DFT results

HSE run on rutile TiO₂ (space group P4₂/mnm, #136), point defect Re(Ti), charge 0, spin 3/2, about D2h symmetry, nucleus: Ti with 6 O at 1.93 to 1.99 Å, 3.58 Å from the atom with the most spin, mean of 4 alike (remark: hardly checked against measurements for such a metal; the orbital term is left out, and may be large) finished: axial component of the ⁴⁷Ti hyperfine tensor, (A∥ − a_iso)/2 = -0.21 MHz
PBEsol on HSE06 geometries run on HfZrO₄ (space group Pc, #7), Ti(Hf)–C(O) pair, polar orthorhombic phase, Hf and Zr in alternate (001) planes, charge -1, spin 1/2, on the O site with 2 Hf and 1 Zr at a mean 2.11 Å, about C1 symmetry, nucleus: Ti with 1 C at 1.90 Å and 6 O at 2.06 to 2.42 Å, part of the defect, 1.9 Å from the atom with the most spin (remark: transition-metal guests' couplings missed their lab check; this charge is never the stable one; the orbital term is left out, and may be large) finished: axial component of the ⁴⁷Ti hyperfine tensor, (A∥ − a_iso)/2 = 2.56 MHz
r2SCAN on HSE06 geometries run on monoclinic ZrO₂ (space group P2₁/c, #14), Ti(Zr)–N(O) pair, charge +2, spin 1/2, on the O site with 3 Zr at a mean 2.09 Å, about C1 symmetry, nucleus: Ti with 6 O at 1.92 to 2.28 Å and 1 N at 2.02 Å, part of the defect, 2.02 Å from the atom with the most spin (remark: transition-metal guests' couplings missed their lab check; the orbital term is left out, and may be large; in a test radical the isotropic part was over 25% off the all-electron value) finished: axial component of the ⁴⁷Ti hyperfine tensor, (A∥ − a_iso)/2 = -0.47 MHz
HSE run on β-Si₃N₄ (space group P6₃/m, #176), Ti(Si)–C(Si) pair, charge -3, spin 1/2, about C1 symmetry, nucleus: Ti with 4 N at 1.91 to 2.07 Å, part of the defect and with the most spin (remark: transition-metal guests' couplings missed their lab check; the orbital term is left out, and may be large) finished: axial component of the ⁴⁷Ti hyperfine tensor, (A∥ − a_iso)/2 = 15.6 MHz